{"formula": "IrSi", "sg": "Pnma", "case": "dissolved Li, rich limits set by the pure elements or spontaneous vacancies, ignoring other compounds", "xc": "optB86b-vdW on r2SCAN geometries", "remark": "the same calculation in r2SCAN missed its lab check", "activation energy for Si-vacancy-mediated diffusion at equilibrium under Ir-rich conditions, referenced to the most stable site [eV]": 3.01, "equilibrium activation energy Q for diffusion via Si vacancies in the Si-rich limit, measured from its lowest-energy site [eV]": 6.89}